DFT results

clean Al(111) surface, Zr atom (bonded to 3 N and 5 C, and to Al of the surface) of intact adsorbed ZrCp(NMe2)3, surface concentration Γ = 0.91 nm⁻² by r2SCAN+rVV10 (remark: partly dissociated, with a bond stretched by over 18%) => minimum Zr–N bond length 2.09 Å, max. Zr-N bond distance 2.54 Å, minimum Zr–C bond length 2.51 Å, max. Zr-C bond distance 2.62 Å, Zr–Al bond length to the surface 3.13 Å, vertical offset Δz from the highest non-H atom of the pre-adsorption surface 3.1 Å
clean NiSi(010) (Pnma setting, b the shortest axis), Zr atom (bonded to 3 N and 5 C, and to Si and Ni of the surface) of intact adsorbed ZrCp(NMe2)3, surface concentration Γ = 0.44 nm⁻² by r2SCAN+rVV10 (remark: the thin slab distorts; the surface is metastable, as it has a lower form; partly dissociated, with a bond stretched by over 18%) => minimum Zr–N bond length 2.08 Å, max. Zr-N bond distance 2.62 Å, minimum Zr–C bond length 2.52 Å, max. Zr-C bond distance 2.62 Å, Zr–Si bond length to the surface 3.05 Å, Zr–Ni bond length to the surface 3.22 Å